Computed values

Nb_4 on clean ZrN(100), most stable flat-lying geometry
functional: r2SCAN+rVV10
minimum Nb-Nb interatomic distance in the cluster: 2.58 Å
d_min to surface N: 2.09 Å
sum of the Bader charges of the cluster atoms: 0.06 e
net spin magnetisation of the cluster by Hirshfeld partitioning: 2.4 μ_B
adhesion energy relative to the free cluster frozen in its supported geometry (positive = bound): 11.84 eV